With r2SCAN with semicore states, we obtain for an O atom (bonded to 1 In and 2 Ga at 1.91 to 2.11 Å) in amorphous In-Ga-Zn oxide (In:Ga:Zn = 2:3:1) (defect-free, quenched sample 8) (remark: such values missed their lab check; a learned potential made the glass) a ¹⁷O NMR quadrupolar coupling parameter C_Q of 4.89 MHz.